First-principles data

NaAgBi2W4O16 in Cm / r²SCAN / energy of mixing from AgBiW2O8 and NaBiW2O8 in the C2/m structure 0.380 meV/atom